First-principles data

When Hf2Zr2Mn6InGa in R-3m is calculated with r2SCAN (remark: the magnetic order is undecided), the highest magnetic moment on any atom is 3.49 μB, the spontaneous magnetization is 0.00 T, the absolute DOS spin polarization at EF is 0.00 % and the E(lowest non-FM order) − E(FM) is -45 meV per magnetic atom.
We ran r2SCAN on LiNb₂O₅ in Cmcm and found that its shear modulus G is 50 GPa and its Young's modulus E is 134 GPa.
When IrZn₂Sb in Cm is calculated with r²SCAN+rVV10, the ρ_calc is 10.76 g/cm^3, the signed distance to the hull of all other phases (positive above) is 59 meV atom⁻¹, the energy of cohesion is 3.70 eV/atom and the D(EF) is 0.28 per eV per atom.
We ran r²SCAN+rVV10 on Ca3Bi2O in Cmcm and found that its magnetic moment per atom is 0.0 μ_B/atom.
When CoNiB in Fmmm is calculated with r2SCAN, the compression modulus is 264 GPa.
We ran r²SCAN+rVV10 on the (010) facet of Fr₅Sr₃PtBi₃ in Pmn2₁ and found that its surface energy is 0.2 J/m².
We ran PBEsol on NaBaTaReO₆ in F-43m and found that its magnetic moment per atom is 0.0 μ_B/atom.
When VO(PO₄) in Cc is calculated with r2SCAN, the magnetic moment per atom is 0.0 μ_B/atom.
We ran r²SCAN+U on CsFeO2 in P21 and found that its ρ_calc is 4.51 g/cm^3 and its signed distance to the hull of all other phases (positive above) is 62 meV atom⁻¹.
When AgRuTaO₅ in P3 is calculated with r2SCAN, the highest magnetic moment on any atom is 1.16 μB, the spontaneous magnetization is 0.23 T and the E(lowest non-FM order) − E(FM) is 1 meV per magnetic atom.
We ran r2SCAN on V₂Pd₄Cu in Immm and found that its shear modulus G is 75 GPa and its Young's modulus E is 198 GPa.
We ran r²SCAN+rVV10 on FeNbTe in F-43m and found that its enthalpy of formation is 0.1 eV/atom.
We ran r²SCAN+rVV10 on the (011) surface of Fr4RaSr2CaBi4 in Pmn21 and found that its surface energy is 0.4 J/m².
When La₂GaP in Cmcm is calculated with r2SCAN, the ρ_calc is 5.48 g/cm^3, the signed distance to the hull of all other phases (positive above) is 11 meV atom⁻¹, the energy of cohesion is 4.77 eV/atom and the D(EF) is 0.55 per eV per atom.
When GaAsO4 in P21/c is calculated with r²SCAN+rVV10, the enthalpy of formation is -1.7 eV/atom. As measured, GaAsO4 (P3121) has a formation enthalpy of -1.739 eV/atom (298 K).
When Ho₄Os₇Si₆ in Im-3m is calculated with r2SCAN, the enthalpy of formation is -0.6 eV/atom.
We ran r²SCAN+rVV10 on LuBiSnO6 in P-1 and found that its magnetic moment per atom is 0.0 μ_B/atom.
We ran r2SCAN on Cu₃NbO₄ in P-1 and found that its enthalpy of formation is -1.5 eV/atom.
When Ag₂Sn₂Te₃ in P2₁/c is calculated with r²SCAN+rVV10, the shear modulus G is 10 GPa and the Young's modulus E is 29 GPa.
When Cu₂MgO₄ in Imma is calculated with r²SCAN+U, the magnetic moment per atom is 0.6 μ_B/atom.
When rock-salt LaO is calculated with the RPA on the bulk modulus (on r²SCAN's orbitals), the B0 (RPA) is 142 GPa.
When MgAlPO in P2 is calculated with r²SCAN+rVV10, the average volume per atom is 15 Å³ per atom.
When In₂MoO₆ in C2/c is calculated with r²SCAN+rVV10, the ρ_calc is 6.54 g/cm^3, the signed distance to the hull of all other phases (positive above) is 14 meV atom⁻¹ and the energy of cohesion is 5.13 eV/atom.
When AgCo(SeO₃)₂ in P2₁/c is calculated with r²SCAN+U, the shear modulus G is 35 GPa and the Young's modulus E is 92 GPa.
When BaLaMnF₇ in I4mm is calculated with r²SCAN+U, the average volume per atom is 15 Å³ per atom.
We ran r²SCAN+rVV10 on Mg₅SiP₂ in P2₁/c and found that its average volume per atom is 22 Å³ per atom.
When CaMnSeO4 in P4/mmm is calculated with r²SCAN+U, the highest magnetic moment on any atom is 3.99 μB, the spontaneous magnetization is 0.00 T and the E(lowest non-FM order) − E(FM) is -67 meV per magnetic atom.
We ran r2SCAN on MnFeGe in P-3m1 and found that its shear modulus G is 56 GPa and its Young's modulus E is 142 GPa.
We ran r2SCAN on the (110) facet of MnFeB in C2/m and found that its work function φ is 4.8 eV.
When Sc₂Be₂C₂S in P6₃/mmc is calculated with diffusion Monte Carlo on cohesion (with LDA's fixed nodes, against r²SCAN), the diffusion Monte Carlo correction to the cohesive energy is -0.20 eV/atom.
We ran r2SCAN on CoNi₂B in Pnma and found that its magnetic moment per atom is 0.5 μ_B/atom.
We ran r2SCAN on VMn₂ in P-3m1 and found that its shear modulus G is 55 GPa and its Young's modulus E is 139 GPa.